{"formula": "amorphous InGaZnO4", "case": "O atom (bonded to 1 In, 2 Ga and 1 Zn; 2.49 Å from the defect) at an O vacancy holding one H (charge -1; as H on metal; the missing O was bonded to 2 Ga and 1 Zn; nearest metals In at 2.0 Å, In at 2.1 Å, In at 2.4 Å, Ga at 2.8 Å and Ga at 3.5 Å)", "xc": "HSE06 on r2SCAN geometries", "remark": "such values missed their lab check; a learned potential made the glass; it may ionize in a larger cell; metals trap two of the electrons, and in HSE06 such forms are almost never as stable as charge +1", "C_Q(¹⁷O) [MHz]": 1.66}